DFT results

r²SCAN gives an O atom (neighbours Ga at 1.83 Å (which has 4 O), In at 2.16 Å (5 O), In at 2.33 Å (6 O), In at 2.44 Å (5 O); 3.4 Å from the defect) at an O vacancy with one H 2.1 Å away (charge 0; as H on metal; the missing O was bonded to 2 In and 1 Zn; the metals nearest to the vacant site are In at 2.1 Å, In at 2.1 Å, Zn at 2.4 Å, Zn at 3.6 Å and Zn at 3.6 Å) in amorphous InGaZnO4 of low density (5.53 g/cm³) (remark: not checked against measurements; a learned potential made the glass; the structure isn't a minimum in HSE06; it may ionize in a larger cell; this form is never the stable one in HSE06) a ¹⁷O isotropic hyperfine coupling constant of -47.3 MHz, an oxygen-17 principal hyperfine parameter A of smallest magnitude of -41.8 MHz, a principal ¹⁷O HFCC (middle in magnitude) of -42.0 MHz and an oxygen-17 principal hyperfine parameter A of largest magnitude of -58.1 MHz.